Simulation summary

NaCaBN2 (I-4m2) was studied in DFT (r2SCAN) (remark: doubtful), where its hole conductivity effective mass (directional harmonic mean) equals 3.960 m_e. Within DFT (PBEsol), Be₄Zn₄S₇Se (P3m1, #156) is found to have a hole conductivity effective mass (directional harmonic mean) of 0.554 m_e, a G_H of 43.78 GPa, a VRH-averaged elastic modulus E of 111.9 GPa, a second-order elastic constant C11 of 140.9 GPa and a second-order elastic constant C12 of 56.47 GPa. CdZn4O5 (I-4m2) was studied in DFT (r2SCAN) (remark: doubtful), where its hole conductivity effective mass (directional harmonic mean) equals 0.422 m_e. Within r2SCAN+D3(BJ), K2TiTeO6 (Fm-3m) (remark: doubtful) is found to have a hole conductivity effective mass (directional harmonic mean) of 1.272 m_e. Within DFT-LDA, PbCdSnS3 (P3m1) is found to have a hole conductivity effective mass (directional harmonic mean) of 0.451 m_e. MgCd₂BeSSe₃ (Pm, #6) was studied in DFT (PBEsol), where its hole conductivity effective mass (directional harmonic mean) equals 0.316 m_e, its G_H equals 19.06 GPa, its VRH-averaged elastic modulus E equals 51.24 GPa, its Poisson's ratio (Voigt–Reuss–Hill average) equals 0.344 and its polycrystalline longitudinal sound velocity equals 4.162 km s⁻¹. BeNbOsGa (F-43m, #216) was studied in DFT (PBEsol) (remark: doubtful: the gap is so narrow that the bands may be inverted), where its hole conductivity effective mass (directional harmonic mean) equals 0.366 m_e. SiZr₂TiO₈ (Cmm2, #35) was studied in DFT (PBEsol), where its hole conductivity effective mass (directional harmonic mean) equals 2.338 m_e. Li2AcAlTe3S (Cm) was studied in mBJ, where its hole conductivity effective mass (directional harmonic mean) equals 0.693 m_e. Zr₂S₃Se (P-3m1, #164) was studied in rVV10, where its hole conductivity effective mass (directional harmonic mean) equals 0.606 m_e, its G_H equals 23.59 GPa, its VRH-averaged elastic modulus E equals 58.52 GPa, its second-order elastic constant C11 equals 124.2 GPa and its second-order elastic constant C12 equals 26.35 GPa. BeHg₃Se₂Te₂ (Cmm2, #35) was studied in DFT (r2SCAN), where its hole conductivity effective mass (directional harmonic mean) equals 0.688 m_e. Within PBEsol+U, Co₂P₂SeS (P2₁, #4) (remark: doubtful) is found to have a hole conductivity effective mass (directional harmonic mean) of 0.326 m_e. BaRuCdH₆ (Cm, #8) was studied in MVS (remark: doubtful), where its hole conductivity effective mass (directional harmonic mean) equals 2.702 m_e. InAl₂P₂N (Imm2, #44) was studied in PBEsol+D3(BJ) (remark: doubtful), where its hole conductivity effective mass (directional harmonic mean) equals 0.272 m_e. scandium orthovanadate (Cmcm, #63) was studied in r2SCAN+rVV10 (remark: doubtful), where its hole conductivity effective mass (directional harmonic mean) equals 1.979 m_e. La₂PbSnO₆ (R-3, #148) was studied in DFT-LDA, where its hole conductivity effective mass (directional harmonic mean) equals 1.675 m_e, its G_H equals 41.64 GPa, its VRH-averaged elastic modulus E equals 109.8 GPa, its second-order elastic constant C11 equals 216.8 GPa and its second-order elastic constant C12 equals 117.2 GPa. Within r2SCAN+D3(BJ), Nb3VS10 (Pm) is found to have a hole conductivity effective mass (directional harmonic mean) of 0.385 m_e and a frequency of the highest optical mode at Γ in the computed cell of 537.1 cm^-1. Within DFT (PBEsol), BeZn₂SeTeS (Cm, #8) is found to have a hole conductivity effective mass (directional harmonic mean) of 0.306 m_e, a G_H of 33.08 GPa, a VRH-averaged elastic modulus E of 85.11 GPa, a frequency of the highest optical mode at Γ in the computed cell of 527.7 cm^-1, an enthalpy of mixing ΔH_mix from the P3m1 end members BeZn₂SeTe₂ and BeZn₂SeS₂ of 16.51 meV atom⁻¹ and a Poisson's ratio (Voigt–Reuss–Hill average) of 0.286. Within LDA+SOC, rock-salt NaBr (Fm-3m) (+1% uniaxial strain along [110]) is found to have a hole conductivity effective mass (directional harmonic mean) of 0.976 m_e. Within BEEF-vdW, In₂Sb₂TeSe₅ (Pm, #6) (remark: doubtful) is found to have a hole conductivity effective mass (directional harmonic mean) of 0.500 m_e. Within DFT (r2SCAN), Ba₃O₂Te (P-3m1, #164) is found to have a hole conductivity effective mass (directional harmonic mean) of 0.575 m_e. Mg₄TeO₃ (P6₃mc, #186) was studied in DFT (PBEsol), where its hole conductivity effective mass (directional harmonic mean) equals 1.003 m_e, its second-order elastic constant C11 equals 74.84 GPa, its second-order elastic constant C12 equals 74.62 GPa, its second-order elastic constant C13 equals 54.88 GPa, its second-order elastic constant C33 equals 175.2 GPa and its second-order elastic constant C44 equals 24.04 GPa. copper germanium sulphide (Cmc2₁, #36) was studied in DFT (PBEsol) (remark: doubtful), where its hole conductivity effective mass (directional harmonic mean) equals 0.455 m_e. Within DFT (PBEsol), MgSnHg₂S₄ (I-42m, #121) is found to have a hole conductivity effective mass (directional harmonic mean) of 0.686 m_e. Cu2CdSiSeTe3 (Cm) was studied in DFT (PBEsol) (remark: doubtful: the gap is so narrow that the bands may be inverted), where its hole conductivity effective mass (directional harmonic mean) equals 0.128 m_e. LuScS2BrCl (Pmm2) was studied in r2SCAN+D3(BJ) (remark: doubtful), where its hole conductivity effective mass (directional harmonic mean) equals 0.651 m_e. BeGa₂Te₃Se (P1, #1) was studied in OFR2, where its hole conductivity effective mass (directional harmonic mean) equals 0.270 m_e. Within optB86b-vdW, Mg2SiGePSb3 (P1) is found to have a hole conductivity effective mass (directional harmonic mean) of 0.166 m_e and an enthalpy of mixing ΔH_mix from the C2 end members Mg₂Si₂PSb₃ and Mg₂Ge₂PSb₃ of -0.716 meV atom⁻¹. Within DFT-LDA, RaBi₂O₆ (P-31m, #162) (remark: doubtful) is found to have a hole conductivity effective mass (directional harmonic mean) of 1.923 m_e. Sc₂SSeH₂ (P-3m1, #164) was studied in DFT (PBEsol), where its hole conductivity effective mass (directional harmonic mean) equals 0.137 m_e, its G_H equals 86.36 GPa, its VRH-averaged elastic modulus E equals 203.6 GPa, its second-order elastic constant C11 equals 219.8 GPa and its second-order elastic constant C12 equals 56.71 GPa. Within DFT (PBEsol), KRbAl₂O₄ (I-4, #82) is found to have a hole conductivity effective mass (directional harmonic mean) of 1.941 m_e, a G_H of 30.22 GPa, a VRH-averaged elastic modulus E of 79.55 GPa, a frequency of the highest optical mode at Γ in the computed cell of 845.0 cm^-1, an enthalpy of mixing ΔH_mix from the I-42d end members RbAlO₂ and KAlO₂ of 4.811 meV atom⁻¹ and a Poisson's ratio (Voigt–Reuss–Hill average) of 0.316. Within DFT (r2SCAN), AlGaPSb (Pmc2₁, #26) is found to have a hole conductivity effective mass (directional harmonic mean) of 0.247 m_e and an enthalpy of mixing ΔH_mix from the Pmc21 end members Al₂PSb and Ga₂PSb of 7.039 meV atom⁻¹.